Within BEEF-vdW, the (001) face of iron chromium sulfide (FeCr2S4) (space group C2/m, no. 12) (15.3 Å thick film) (remark: doubtful: it includes the strain energy of another functional's geometry) is found to have a surface energy of 1.56 J/m2. Within r2SCAN meta-GGA, neutral antisite B on the Al sublattice in AlNb4B (space group P4/mcc, no. 124) (cell size N_atoms = 24) is found to have a mean outward shift of the defect site's first shell of neighbours of -0.077 Å and a largest shift of a host atom of 0.079 Å. Ag3Cu (space group P63/mmc) was studied in r2SCAN meta-GGA, where its lattice constant a equals 5.658 Å, its lattice constant c equals 4.606 Å, its density equals 10.07 g/cm³, its mean distance to the nearest neighbour equals 2.789 Å and its shortest distance between two atoms equals 2.782 Å. Cr2InScO8 (space group P-3m1, no. 164) was studied in r2SCAN meta-GGA (remark: doubtful), where its electron effective mass equals 1.19 m_e. Within HSE06 hybrid DFT, Au substituting for Mg in MgHg2Zn2Te5 (space group I-4m2) (1 in 5) (remark: doubtful: it includes the strain energy of another functional's geometry) is found to have a substitution energy of 2.75 eV. Within MACE-MPA-0 (machine-learned potential), AgIrGe2 (space group Pmn21, no. 31) is found to have a formation energy of -0.01 eV/atom. Within SevenNet-0 (machine-learned potential), a neutral Au vacancy (next to 3 Au, 4 Ca, 3 In and 1 Pd) in In2Au3PdCa2 (space group P3m1, no. 156) (32-atom host supercell, chemical potentials taken from the elemental phases) is found to have a formation energy of 0.83 eV. Within DFT-LDA, Zr2Ga (space group I4/mcm) is found to have a density of states within about 0.4 eV of the Fermi level of 1.106 states/eV per atom. Within r2SCAN+D3(BJ), the (001) face of In2IrO6 (space group P42/mnm, no. 136) (14.7 Å thick film) is found to have a work function of 4.74 eV. A neutral He interstitial in Ba2Cu2CoO2S2 (space group I4/mmm) (36-atom cell) was studied in PBEsol+DMFT, where its largest lasting moment of a d shell in the paramagnet equals 2.662 μB and its largest instantaneous moment of a d shell equals 2.722 μB. InNiY (space group P31m, no. 157) was studied in r2SCAN meta-GGA, where its density of states within about 0.4 eV of the Fermi level equals 0.681 states/eV per atom. Within DFT (PBEsol), Rh4Fe16Mo3Cr (space group P-43m, no. 215) (remark: doubtful) is found to have a formation energy of -0.05 eV/atom. Within r2SCAN meta-GGA, CaMg6Y2 (space group P-31m) is found to have a density of states within about 0.4 eV of the Fermi level of 0.808 states/eV per atom. Within DFT (PBEsol), AuNaC2 (space group P4/mmm, no. 123) is found to have a bulk modulus of 52 GPa. Neutral antisite Al on the Ga sublattice (site 2 of 3) in ordered In0.2Ga0.6Al0.2P (space group P1, no. 1) (40-atom host supercell, chemical potentials taken from the elemental phases) was studied in r2SCAN meta-GGA, where its formation energy equals -0.45 eV. Within MS1, ordered PbS0.25Se0.25Te0.5 (space group P2/m, no. 10) is found to have a theoretical widest gap near the Fermi level of 0.673 eV and a theoretical gap between filled and empty levels of 0.673 eV. Within r2SCAN meta-GGA, the (010) face of Hf3PTe3 (space group P21/m, no. 11) (7.6 Å thick film) is found to have a mean distance to the nearest neighbour of 2.608 Å, a distance between the film's outermost nuclei of 7.047 Å and a shortest distance between two atoms of 2.447 Å. The (110) face of AgNbZr2 (space group P4/mmm, no. 123) (9.6 Å thick film) was studied in DFT-LDA (remark: doubtful), where its density of states within about 0.2 eV of the Fermi level equals 1.288 states/eV per atom. The (110) face of Cr4N (space group Fdd2, no. 43) (9.4 Å thick film) was studied in r2SCAN meta-GGA, where its surface energy equals 2.79 J/m2. Within DFT-LDA, a neutral Sc vacancy (next to 2 Ir) in In4PtIrSc2 (space group Amm2, no. 38) (24-atom host supercell, chemical potentials taken from the elemental phases) (remark: doubtful: it includes the strain energy of another functional's geometry) is found to have a formation energy of 3.03 eV. Within DFT (PBEsol), Zn3SSe2 (space group Cc, no. 9) is found to have a volume of 21.2 Å³/atom. In substituting for Ga in AgGaTe2 (space group I-42d) (1 in 8) was studied in r2SCAN meta-GGA, where its lattice constant a equals 6.387 Å, its lattice constant c equals 12.21 Å, its mean distance from the doped site to its 4 nearest neighbours equals 2.802 Å and its change in volume per atom equals 1.363 %. Mg substituting for Mo in Mo3Al2C (space group P4132) (1 in 12) was studied in r2SCAN meta-GGA, where its lattice constant a equals 6.869 Å, its mean distance from the doped site to its 2 nearest neighbours equals 2.197 Å and its change in volume per atom equals 0.695 %. Within r2SCAN meta-GGA, the (001) face of Y3PSb2 (space group I4/mmm, no. 139) (8.9 Å thick film) is found to have a work function of 4.20 eV.